Computed values

Task: estimate the GGA-PBE result for a free-standing 2D crystal of molybdenum telluride (MoTe2) (uniaxial ε = +1.2% along the shortest lattice translation).
Answer: CBM depth below vacuum 3.8 eV

Q: What does LDA give for L21 Ag2InSc (in the ScAg2Al lattice)?
A: The near-Fermi-level density of states (DOS, window half-width ≈ 0.2 eV) is 0.372 states/eV per atom and the mean Fermi velocity ⟨vF⟩ is 6.318 10⁵ m/s.

Q: What does r²SCAN give for F2HIn (P4/mmm, no. 123)?
A: The harmonic average of the effective mass of holes over crystal directions is 0.598 m_e.

Q: What does GGA-PBE give for ruthenium cobalt silicide (Ru3CoSi6) (P-4c2, no. 116)?
A: The magnetic moment per atom is 0.0 μB per atom.